Calculated properties

Ir2O8RuW (Cmmm), biaxial ε∥ = -3%, (100) plane by PBE -> longest Ir–neighbour distance in the first coordination sphere 2.023 Å, strain component in the direction normal to (100) 1.717 %
IrMn2Pd (C2/m), biaxial ε∥ = -1%, (001) plane by PBEsol -> longest Ir–neighbour distance in the first coordination sphere 2.733 Å, strain component in the direction normal to (001) 0.736 %